formula, space group, case, functional, remark, net moment [μB/atom]
Co-Ag-Cu compound CoAgCu₄, "P4mm, #99", "(110)-oriented surface, 7.3-Å-thick slab", HISS, -, 0.33
Co-Ni-Zn compound CoNi₂Zn, "R3̄m, #166", "(112̄0)-oriented surface, 7.5-Å-thick slab", HSE, "doubtful: the run may have ended in a false, metastable or unconverged electronic or spin state", 0.89
iron cobalt boride (Fe₂CoB₂), "P4/mbm, #127", "(101)-oriented surface, 3.8-Å-thick slab", PBEsol+SOC, -, 0.97
zirconium molybdenum oxide (ZrMoO₄), "I4₁/amd, #141", "(110)-oriented surface, 7.0-Å-thick slab", r²SCAN, doubtful: two programs disagree under PBEsol, 0.33
KCrSeTe, "R3m, #160", "(112̄0)-oriented surface, 5.9-Å-thick slab", r²SCAN, -, 0.75
VSe2, P-6m2, "sheet, 1 layer", HSE06+D3, -, 0.33
Co-Cu-Al compound Co₃CuAl₂, "P4mm, #99", "(110)-oriented surface, 3.9-Å-thick slab", HISS, -, 0.81
Co-Cu compound Co₂Cu₅, "C2/m, #12", "(001)-oriented surface, 7.6-Å-thick slab", HSE12s, "doubtful: the cells may be in different spin or electronic states, so their differences needn't come from the stated change", 0.69